First-principles data

r2SCAN+rVV10 predicts that a-Sb<sub>29</sub>Ge<sub>21</sub>S<sub>50</sub> (remark: a learned potential made the glass) has a harmonic heat capacity (100 K) of 0.228 J/(g K), a harmonic heat capacity (150 K) of 0.285 J/(g K), a harmonic heat capacity (200 K) of 0.316 J/(g K), a harmonic heat capacity (250 K) of 0.334 J/(g K), a harmonic heat capacity (300 K) of 0.345 J/(g K) and a harmonic heat capacity (400 K) of 0.357 J/(g K).
r2SCAN+rVV10 predicts that amorphous 57.3ZrO<sub>2</sub>–38.5SiO<sub>2</sub>–4.2La<sub>2</sub>O<sub>3</sub> (mol%) (remark: a learned potential made the glass) has a harmonic heat capacity (100 K) of 0.195 J/(g K), a harmonic heat capacity (150 K) of 0.302 J/(g K), a harmonic heat capacity (200 K) of 0.387 J/(g K), a harmonic heat capacity (250 K) of 0.452 J/(g K), a harmonic heat capacity (300 K) of 0.502 J/(g K) and a harmonic heat capacity (400 K) of 0.571 J/(g K).
r2SCAN+rVV10 gives amorphous 31.5In<sub>2</sub>O<sub>3</sub>–26Ga<sub>2</sub>O<sub>3</sub>–42.5ZnO (mol%) (remark: a learned potential made the glass) a harmonic heat capacity (500 K) of 0.491 J/(g K) and a harmonic heat capacity (600 K) of 0.506 J/(g K).
r2SCAN+rVV10 predicts that amorphous 69.2HfO<sub>2</sub>–20.9TiO<sub>2</sub>–9.9Al<sub>2</sub>O<sub>3</sub> (mol%) (remark: a learned potential made the glass) has a harmonic heat capacity (500 K) of 0.406 J/(g K) and a harmonic heat capacity (600 K) of 0.422 J/(g K).
r2SCAN+rVV10 predicts that amorphous 47.1La<sub>2</sub>O<sub>3</sub>–52.9SrO (mol%) (remark: a learned potential made the glass) has a harmonic heat capacity (500 K) of 0.388 J/(g K) and a harmonic heat capacity (600 K) of 0.394 J/(g K).
r2SCAN+rVV10 predicts that a-Si<sub>38</sub>H<sub>35</sub>N<sub>27</sub> (density 2.098 g/cm³) (remark: a learned potential made the glass) has a harmonic heat capacity (500 K) of 1.18 J/(g K) and a harmonic heat capacity (600 K) of 1.27 J/(g K).
r2SCAN gives amorphous Ca<sub>59</sub>Zr<sub>20</sub>Ti<sub>16</sub>P<sub>5</sub> alloy (remark: a learned potential made the glass; the alloy has partly unmixed) a harmonic heat capacity (100 K) of 0.353 J/(g K), a harmonic heat capacity (150 K) of 0.417 J/(g K), a harmonic heat capacity (200 K) of 0.445 J/(g K), a harmonic heat capacity (250 K) of 0.460 J/(g K), a harmonic heat capacity (300 K) of 0.468 J/(g K) and a harmonic heat capacity (400 K) of 0.477 J/(g K).
r2SCAN+rVV10 predicts that amorphous 50.4Al<sub>2</sub>O<sub>3</sub>–49.6BaO (mol%) (remark: a learned potential made the glass) has a harmonic heat capacity (100 K) of 0.210 J/(g K), a harmonic heat capacity (150 K) of 0.303 J/(g K), a harmonic heat capacity (200 K) of 0.379 J/(g K), a harmonic heat capacity (250 K) of 0.440 J/(g K), a harmonic heat capacity (300 K) of 0.487 J/(g K) and a harmonic heat capacity (400 K) of 0.553 J/(g K).